Relaxed structures from a DFT study of Si on Ga's site at the Sb core of the 90° Shockley partial in GaSb (F-43m)

They can include metastable forms and reference structures, such as a clean host or a free molecule. Learned potentials proposed many of the starting structures, and made any amorphous part.

The defect in the dipole's cell (Ga287Sb288Si, net moment 1 μB), relaxed in r2SCAN:
576
Lattice="21.2393 -21.3152 0.0118 23.7565 21.3152 -0.032 0 0 17.3492" pbc="T T T"
Sb 22.123 -18.21 0.022
Ga 24.598 -17.313 0.017
Sb 24.486 -14.658 0.011
Sb 16.973 -14.637 0.018
Ga 19.484 -13.75 0.019
Ga 26.952 -13.727 0.002
Sb 11.884 -11.115 0.031
Sb 19.443 -11.089 0.012
Ga 21.953 -10.207 0.006
Sb 21.981 -7.547 0.005
Ga 24.488 -6.657 -0.003
Ga 31.892 -6.734 0.005
Ga 9.303 -6.625 0.021
Ga 16.981 -6.649 0.002
Sb 31.916 -4.096 -0.007
Sb 39.174 -4.053 0.006
Sb 9.213 -3.961 0.023
Sb 24.605 -3.996 -0.006
Ga 4.146 -3.103 0.025
Ga 19.653 -3.108 -0.003
Sb 20.008 -0.461 -0.003
Sb 41.331 -0.468 -0.006
Ga 38.824 0.408 0.024
Sb 22.851 3.105 -0.009
Sb 38.347 3.053 0.007
Sb 15.517 3.233 -0.003
Ga 25.376 4.01 -0.012
Ga 40.837 4.02 -0.001
Ga 17.994 4.057 -0.004
Sb 33.097 6.596 0.018
Sb 18.064 6.69 -0.001
Sb 25.497 6.668 -0.007
Ga 28.02 7.546 -0.003
Ga 35.633 7.498 0.01
Ga 20.547 7.57 -0.009
Sb 20.569 10.217 -0.004
Sb 28.06 10.21 -0.003
Ga 15.605 11.052 0.016
Ga 23.056 11.113 -0.008
Ga 30.578 11.095 0.011
Sb 23.017 13.77 -0.006
Sb 30.554 13.764 -0.002
Ga 18.031 14.614 -0.004
Ga 25.511 14.657 -0.008
Sb 25.405 17.315 -0.011
Ga 20.385 18.188 -0.006
Ga 34.397 -3.284 0.132
Sb 3.768 -0.449 0.112
Ga 1.224 0.447 0.054
Ga 8.601 0.427 0.083
Ga 33.073 3.904 0.051
Sb 15.573 13.689 0.054
Ga 14.947 0.674 0.339
Sb 34.84 -0.719 0.526
Ga 12.659 0.661 1.34
Sb 13.227 -3.864 2.005
Sb 11.879 3.153 2.023
Sb 30.627 -11.099 2.138
Ga 13.172 -6.553 2.097
Ga 15.856 -3.048 2.141
Sb 31.06 -0.504 2.108
Sb 37.467 -0.522 2.121
Sb 23.725 -0.444 2.144
Ga 26.278 0.458 2.084
Sb 26.633 3.105 2.144
Ga 29.205 3.963 2.149
Ga 7.034 4.053 2.124
Ga 14.288 4.148 2.13
Ga 9.419 7.59 2.094
Sb 18.396 -18.188 2.182
Ga 20.888 -17.291 2.19
Sb 20.755 -14.641 2.183
Sb 28.192 -14.623 2.153
Ga 15.655 -13.807 2.19
Ga 23.248 -13.757 2.177
Sb 15.65 -11.117 2.178
Sb 23.199 -11.102 2.171
Ga 33.127 -10.283 2.152
Ga 10.623 -10.17 2.197
Ga 18.174 -10.213 2.184
Ga 25.688 -10.206 2.17
Sb 33.113 -7.658 2.154
Sb 25.708 -7.555 2.166
Sb 10.634 -7.472 2.184
Sb 18.209 -7.539 2.188
Ga 20.737 -6.66 2.176
Ga 28.201 -6.678 2.154
Sb 5.455 -3.97 2.201
Sb 20.862 -3.996 2.18
Sb 28.289 -4.023 2.154
Ga 30.782 -3.162 2.167
Ga 23.388 -3.094 2.161
Ga 37.977 -3.136 2.182
Ga 7.964 -3.024 2.235
Sb 16.41 -0.432 2.241
Ga 18.901 0.447 2.197
Ga 42.505 0.479 2.151
Sb 4.599 3.099 2.176
Sb 19.146 3.103 2.167
Ga 36.941 3.8 2.175
Ga 21.641 4.004 2.163
Sb 36.893 6.527 2.179
Sb 29.294 6.639 2.156
Sb 21.759 6.66 2.161
Sb 14.351 6.757 2.163
Ga 31.839 7.502 2.198
Ga 16.845 7.564 2.168
Ga 24.257 7.564 2.161
Sb 16.851 10.197 2.179
Sb 24.3 10.223 2.163
Sb 31.867 10.197 2.177
Ga 19.325 11.094 2.164
Ga 26.806 11.116 2.163
Sb 19.284 13.742 2.161
Sb 26.785 13.779 2.163
Ga 21.757 14.644 2.165
Ga 29.294 14.681 2.17
Sb 21.646 17.3 2.158
Ga 24.119 18.195 2.157
Sb 23.768 20.854 2.183
Ga 35.582 -6.784 2.254
Sb 35.558 -4.153 2.321
Ga 5.087 0.456 2.258
Sb 34.287 2.977 2.265
Sb 7.677 -0.36 2.42
Ga 33.526 0.409 2.508
Sb 12.668 -0.382 3.871
Ga 12.079 -2.977 4.228
Ga 29.86 0.44 4.241
Si 38.804 0.415 4.238
Ga 10.674 4.106 4.222
Sb 10.657 6.735 4.247
Sb 24.485 -14.656 4.347
Ga 26.963 -13.768 4.336
Sb 19.445 -11.107 4.346
Sb 26.907 -11.122 4.333
Ga 29.389 -10.253 4.314
Ga 14.392 -10.164 4.333
Ga 21.954 -10.219 4.341
Sb 21.984 -7.56 4.338
Sb 29.379 -7.621 4.321
Sb 14.409 -7.47 4.306
Ga 31.878 -6.847 4.32
Ga 24.486 -6.659 4.332
Sb 31.878 -4.232 4.311
Sb 39.205 -4.06 4.328
Sb 24.601 -4.003 4.326
Ga 19.617 -3.086 4.344
Ga 27.104 -3.11 4.319
Sb 27.372 -0.456 4.3
Sb 41.325 -0.435 4.344
Ga 1.256 0.464 4.343
Sb 38.37 3.03 4.349
Sb 15.435 3.099 4.273
Sb 22.865 3.107 4.327
Sb 30.431 3.056 4.345
Sb 8.208 3.226 4.327
Ga 17.921 3.985 4.329
Ga 25.391 4.007 4.315
Ga 40.882 3.991 4.328
Sb 18.033 6.64 4.334
Sb 25.512 6.672 4.322
Ga 20.52 7.537 4.328
Ga 35.629 7.496 4.337
Ga 13.129 7.601 4.33
Ga 28.036 7.561 4.319
Sb 13.119 10.224 4.332
Sb 20.555 10.191 4.328
Sb 28.085 10.235 4.325
Ga 23.042 11.095 4.331
Ga 30.609 11.142 4.335
Sb 23.008 13.752 4.331
Sb 30.619 13.831 4.33
Ga 18.05 14.604 4.336
Ga 25.499 14.641 4.329
Sb 25.386 17.297 4.326
Ga 20.402 18.193 4.332
Sb 22.133 -18.2 4.361
Ga 24.61 -17.304 4.358
Sb 16.972 -14.665 4.353
Ga 19.485 -13.769 4.351
Sb 11.882 -11.117 4.358
Ga 16.955 -6.61 4.354
Ga 9.387 -6.503 4.361
Sb 17.043 -3.938 4.362
Sb 9.413 -3.792 4.363
Ga 4.115 -3.118 4.358
Sb 3.761 -0.458 4.361
Sb 19.985 -0.439 4.417
Ga 15.153 0.427 4.389
Ga 22.533 0.456 4.35
Ga 33.056 3.885 4.433
Sb 33.091 6.583 4.395
Ga 15.616 11.044 4.354
Sb 15.597 13.673 4.384
Ga 34.293 -3.293 4.492
Ga 8.791 0.659 4.694
Sb 33.826 -0.696 4.979
Ga 11.073 0.648 5.696
Sb 31.181 -0.663 6.24
Sb 37.732 -0.473 6.416
Sb 11.82 3.138 6.37
Ga 9.432 7.576 6.437
Sb 18.388 -18.192 6.549
Ga 20.883 -17.298 6.536
Sb 20.749 -14.645 6.526
Sb 28.192 -14.613 6.521
Ga 23.245 -13.763 6.519
Ga 15.708 -13.748 6.518
Sb 15.674 -11.078 6.498
Sb 23.193 -11.108 6.513
Sb 30.634 -11.101 6.48
Ga 10.622 -10.175 6.524
Ga 18.196 -10.2 6.511
Ga 25.683 -10.217 6.499
Ga 33.121 -10.245 6.512
Sb 25.698 -7.568 6.501
Sb 33.114 -7.617 6.516
Sb 10.633 -7.477 6.526
Sb 18.227 -7.538 6.504
Ga 20.75 -6.659 6.504
Ga 28.191 -6.706 6.492
Ga 13.168 -6.556 6.495
Sb 28.256 -4.062 6.491
Sb 5.428 -4.005 6.516
Sb 20.873 -4.001 6.498
Sb 13.215 -3.865 6.483
Ga 30.747 -3.259 6.458
Ga 37.983 -3.166 6.482
Ga 7.924 -3.052 6.512
Ga 23.398 -3.1 6.496
Sb 23.739 -0.451 6.509
Ga 26.243 0.48 6.484
Ga 42.569 0.484 6.513
Sb 4.599 3.114 6.518
Sb 19.122 3.092 6.502
Sb 26.613 3.122 6.494
Ga 14.305 4.003 6.459
Ga 21.632 3.991 6.492
Ga 29.166 4.006 6.483
Ga 37.048 3.964 6.544
Ga 7.046 4.067 6.523
Sb 36.96 6.638 6.499
Sb 14.33 6.653 6.478
Sb 21.753 6.652 6.496
Sb 29.277 6.669 6.498
Ga 16.814 7.529 6.502
Ga 24.256 7.548 6.491
Ga 31.816 7.539 6.53
Sb 16.84 10.172 6.52
Sb 24.297 10.209 6.496
Sb 31.858 10.221 6.512
Ga 19.321 11.067 6.497
Ga 26.803 11.096 6.495
Sb 19.294 13.716 6.494
Sb 26.773 13.758 6.496
Ga 21.762 14.643 6.499
Ga 29.279 14.651 6.494
Sb 21.66 17.303 6.5
Ga 24.135 18.203 6.499
Sb 23.849 20.87 6.5
Ga 35.603 -6.787 6.562
Sb 35.575 -4.152 6.611
Ga 15.808 -3.007 6.554
Sb 7.338 -0.436 6.618
Ga 4.859 0.452 6.568
Ga 18.672 0.451 6.578
Sb 34.518 3.063 6.609
Sb 16.07 -0.347 6.737
Ga 35.255 0.496 6.856
Sb 11.07 -0.414 8.205
Ga 30.122 0.448 8.511
Ga 29.414 -10.208 8.648
Sb 14.443 -7.52 8.641
Sb 39.206 -4.086 8.648
Ga 11.71 -3.007 8.555
Sb 27.538 -0.455 8.579
Ga 38.926 0.448 8.592
Sb 30.469 3.09 8.621
Ga 10.688 4.086 8.557
Sb 10.649 6.712 8.604
Ga 13.133 7.556 8.642
Sb 13.125 10.183 8.648
Sb 22.133 -18.206 8.707
Ga 24.606 -17.307 8.697
Sb 24.494 -14.651 8.687
Sb 16.978 -14.631 8.697
Ga 19.49 -13.746 8.696
Ga 26.96 -13.718 8.677
Sb 11.883 -11.107 8.695
Sb 19.446 -11.086 8.688
Sb 26.922 -11.076 8.671
Ga 14.404 -10.198 8.671
Ga 21.955 -10.205 8.681
Sb 29.427 -7.563 8.66
Sb 21.983 -7.545 8.68
Ga 24.49 -6.655 8.672
Ga 31.919 -6.701 8.677
Ga 9.302 -6.624 8.695
Ga 16.981 -6.648 8.675
Sb 31.966 -4.051 8.668
Sb 9.212 -3.96 8.698
Sb 17.101 -3.987 8.668
Sb 24.606 -3.994 8.669
Ga 4.15 -3.105 8.702
Ga 19.65 -3.108 8.672
Ga 27.117 -3.096 8.655
Sb 20.005 -0.46 8.673
Sb 41.403 -0.467 8.668
Ga 1.258 0.454 8.747
Ga 22.516 0.46 8.654
Sb 8.27 3.106 8.662
Sb 22.849 3.108 8.666
Sb 38.361 3.068 8.702
Sb 15.516 3.233 8.67
Ga 33.072 3.908 8.726
Ga 25.374 4.013 8.662
Ga 40.856 4.029 8.687
Ga 17.993 4.057 8.67
Sb 33.096 6.601 8.687
Sb 18.064 6.69 8.671
Sb 25.496 6.67 8.668
Ga 28.019 7.548 8.671
Ga 35.63 7.509 8.668
Ga 20.547 7.571 8.666
Sb 20.569 10.218 8.672
Sb 28.06 10.211 8.672
Ga 15.608 11.049 8.688
Ga 23.057 11.11 8.666
Ga 30.578 11.096 8.683
Sb 15.582 13.686 8.725
Sb 23.021 13.766 8.669
Sb 30.553 13.765 8.672
Ga 18.05 14.585 8.655
Ga 25.514 14.654 8.668
Sb 25.41 17.311 8.669
Ga 20.407 18.181 8.671
Ga 34.468 -3.26 8.827
Sb 3.791 -0.449 8.793
Ga 8.6 0.427 8.759
Ga 14.947 0.674 9.014
Sb 35.007 -0.679 9.294
Ga 12.659 0.661 10.014
Sb 37.613 -0.647 10.612
Sb 13.226 -3.863 10.679
Sb 11.879 3.152 10.697
Sb 28.192 -14.623 10.828
Sb 23.202 -11.1 10.846
Sb 30.626 -11.1 10.813
Ga 33.126 -10.288 10.825
Ga 25.691 -10.203 10.843
Sb 33.111 -7.663 10.826
Sb 25.713 -7.551 10.838
Ga 28.207 -6.673 10.826
Ga 13.172 -6.552 10.771
Sb 28.3 -4.016 10.822
Ga 38 -3.262 10.839
Ga 30.795 -3.155 10.839
Ga 23.387 -3.092 10.833
Ga 15.855 -3.047 10.816
Sb 31.089 -0.496 10.76
Sb 23.724 -0.443 10.819
Ga 26.275 0.461 10.757
Sb 19.146 3.105 10.842
Sb 26.633 3.108 10.817
Ga 21.64 4.007 10.839
Ga 29.205 3.965 10.824
Ga 7.035 4.053 10.801
Ga 14.288 4.147 10.804
Sb 29.294 6.64 10.83
Sb 36.885 6.566 10.837
Sb 21.758 6.664 10.838
Sb 14.352 6.757 10.837
Ga 9.419 7.588 10.768
Ga 16.845 7.563 10.841
Ga 24.257 7.565 10.837
Sb 24.3 10.224 10.84
Sb 31.866 10.199 10.849
Ga 19.325 11.096 10.841
Ga 26.806 11.115 10.84
Sb 19.283 13.744 10.843
Sb 26.785 13.778 10.841
Ga 21.76 14.637 10.84
Ga 29.294 14.679 10.846
Sb 21.65 17.289 10.84
Ga 24.119 18.194 10.835
Sb 18.393 -18.19 10.874
Ga 20.884 -17.291 10.872
Sb 20.756 -14.64 10.86
Ga 15.657 -13.794 10.865
Ga 23.249 -13.755 10.852
Sb 15.65 -11.106 10.851
Ga 10.623 -10.169 10.868
Ga 18.175 -10.208 10.858
Sb 10.634 -7.471 10.857
Sb 18.209 -7.535 10.862
Ga 35.585 -6.816 10.933
Ga 20.738 -6.658 10.85
Sb 5.455 -3.971 10.88
Sb 20.861 -3.994 10.854
Ga 7.964 -3.026 10.912
Sb 16.409 -0.432 10.916
Ga 18.899 0.448 10.873
Ga 5.092 0.456 10.945
Ga 42.518 0.475 10.857
Sb 34.283 3.008 10.945
Sb 4.601 3.099 10.855
Ga 36.929 3.858 10.854
Ga 31.838 7.505 10.87
Sb 16.852 10.195 10.853
Sb 23.779 20.854 10.856
Sb 35.559 -4.186 11.016
Sb 7.681 -0.362 11.1
Ga 33.542 0.438 11.199
Sb 12.667 -0.382 12.546
Ga 12.079 -2.977 12.903
Ga 29.878 0.438 12.902
Ga 38.651 0.445 12.937
Sb 15.435 3.1 12.948
Ga 10.675 4.104 12.896
Sb 10.656 6.732 12.921
Sb 22.13 -18.204 13.039
Ga 24.607 -17.306 13.034
Sb 16.97 -14.652 13.026
Sb 24.483 -14.658 13.022
Ga 19.482 -13.762 13.025
Ga 26.96 -13.769 13.011
Sb 11.881 -11.11 13.032
Sb 19.446 -11.101 13.02
Sb 26.905 -11.124 13.007
Ga 29.387 -10.255 12.988
Ga 14.392 -10.159 13.009
Ga 21.955 -10.216 13.014
Sb 21.986 -7.558 13.011
Sb 29.376 -7.623 12.994
Sb 14.409 -7.466 12.98
Ga 31.876 -6.853 12.994
Ga 24.487 -6.658 13.004
Ga 16.956 -6.608 13.028
Ga 9.389 -6.507 13.037
Sb 31.875 -4.237 12.982
Sb 39.2 -4.059 13.044
Sb 24.603 -4.001 12.996
Sb 17.044 -3.936 13.037
Sb 9.413 -3.795 13.04
Ga 4.112 -3.118 13.035
Ga 19.617 -3.084 13.019
Ga 27.106 -3.107 12.986
Sb 3.752 -0.459 13.042
Sb 27.384 -0.453 12.964
Sb 41.225 -0.466 12.954
Ga 1.241 0.457 13.032
Ga 22.534 0.456 13.026
Sb 22.865 3.107 13.001
Sb 30.431 3.058 13.019
Sb 38.317 3.092 13.006
Sb 8.209 3.224 13.002
Ga 17.921 3.986 13.004
Ga 25.392 4.008 12.991
Ga 40.839 4.005 12.997
Sb 18.033 6.641 13.01
Sb 25.513 6.673 12.997
Ga 20.518 7.542 13.005
Ga 35.626 7.506 13.015
Ga 13.128 7.598 13.004
Ga 28.037 7.56 12.996
Sb 13.116 10.22 13.006
Sb 20.552 10.197 13.008
Sb 28.086 10.234 13.001
Ga 15.616 11.032 13.03
Ga 23.04 11.096 13.009
Ga 30.61 11.141 13.011
Sb 23.005 13.752 13.011
Sb 30.62 13.829 13.006
Ga 18.044 14.608 13.022
Ga 25.496 14.642 13.006
Sb 25.382 17.297 13.006
Ga 20.399 18.198 13.002
Sb 19.985 -0.438 13.093
Ga 15.152 0.428 13.065
Ga 33.049 3.901 13.119
Sb 33.088 6.594 13.069
Sb 15.598 13.657 13.066
Ga 34.289 -3.298 13.178
Ga 8.792 0.657 13.373
Sb 33.8 -0.7 13.638
Ga 11.074 0.648 14.373
Sb 31.17 -0.677 14.914
Sb 11.821 3.138 15.045
Ga 30.734 -3.275 15.129
Ga 42.464 0.455 15.144
Ga 14.305 4.004 15.134
Ga 9.428 7.57 15.11
Sb 18.358 -18.203 15.204
Ga 20.857 -17.309 15.203
Sb 20.739 -14.653 15.198
Sb 28.188 -14.617 15.195
Ga 23.236 -13.77 15.193
Ga 15.702 -13.743 15.192
Sb 15.674 -11.074 15.173
Sb 23.188 -11.113 15.187
Sb 30.628 -11.109 15.154
Ga 33.114 -10.256 15.186
Ga 10.625 -10.179 15.205
Ga 18.195 -10.198 15.185
Ga 25.678 -10.222 15.173
Sb 25.692 -7.572 15.174
Sb 33.1 -7.632 15.192
Sb 10.635 -7.481 15.204
Sb 18.228 -7.536 15.178
Ga 35.587 -6.806 15.236
Ga 20.752 -6.658 15.178
Ga 28.185 -6.712 15.164
Ga 13.168 -6.557 15.172
Sb 28.244 -4.068 15.161
Sb 5.428 -4.005 15.192
Sb 20.875 -4 15.172
Sb 13.216 -3.865 15.159
Ga 7.923 -3.053 15.187
Ga 23.401 -3.1 15.169
Ga 37.938 -3.149 15.193
Ga 15.809 -3.007 15.23
Sb 23.747 -0.451 15.181
Sb 37.639 -0.487 15.179
Ga 4.855 0.449 15.245
Ga 26.254 0.477 15.154
Sb 4.599 3.111 15.192
Sb 19.122 3.093 15.177
Sb 26.615 3.12 15.169
Ga 21.633 3.99 15.166
Ga 29.168 4.002 15.16
Ga 37.031 3.986 15.205
Ga 7.045 4.064 15.198
Sb 14.329 6.654 15.153
Sb 21.753 6.652 15.17
Sb 29.279 6.666 15.174
Sb 36.95 6.653 15.182
Ga 16.814 7.528 15.178
Ga 24.257 7.549 15.167
Ga 31.818 7.54 15.21
Sb 16.838 10.17 15.199
Sb 24.297 10.209 15.173
Sb 31.859 10.221 15.189
Ga 19.315 11.077 15.179
Ga 26.803 11.095 15.171
Sb 19.282 13.727 15.185
Sb 26.772 13.758 15.171
Ga 21.752 14.647 15.177
Ga 29.278 14.651 15.169
Sb 21.646 17.304 15.176
Ga 24.119 18.207 15.173
Sb 23.781 20.868 15.166
Sb 35.551 -4.181 15.293
Sb 7.335 -0.438 15.295
Ga 18.673 0.451 15.253
Sb 34.508 3.069 15.28
Sb 16.07 -0.347 15.412
Ga 35.17 0.487 15.541
Sb 11.072 -0.415 16.881
Ga 11.711 -3.008 17.23
Ga 30.129 0.443 17.193
Ga 10.688 4.086 17.232
Sb 26.911 -11.087 17.346
Ga 14.404 -10.201 17.349
Ga 29.402 -10.225 17.322
Sb 29.405 -7.584 17.335
Sb 14.443 -7.522 17.318
Sb 17.102 -3.988 17.343
Ga 27.116 -3.1 17.331
Sb 27.543 -0.459 17.255
Ga 22.521 0.458 17.326
Sb 8.271 3.105 17.336
Sb 30.471 3.086 17.299
Sb 10.648 6.712 17.279
Ga 13.132 7.556 17.317
Sb 13.123 10.184 17.324
